First-principles data

Compound; Case; Theory; Remark; Result
formation of trigonal bipyramidal [TiF₃(OH)(H₂O)] (singlet) from distorted octahedral [TiF₃(OH)(H₂O)₂] (singlet) in water; balancing H2O in the liquid state; LC-ωPBE-D3(BJ)/SMD//B3LYP-D4 with no outer waters; not checked against measurements; standard Gibbs energy difference (products − reactants) at 25 °C 7.9 kJ/mol
hydrogen transfer from adsorbed CH₃N to the Si-terminated TiSi(210) surface (b < c < a setting) to form adsorbed CH₂N; -; RPBE//rev-vdW-DF2; -; barrier height from the adsorbed reactant to the transition state 0.91 eV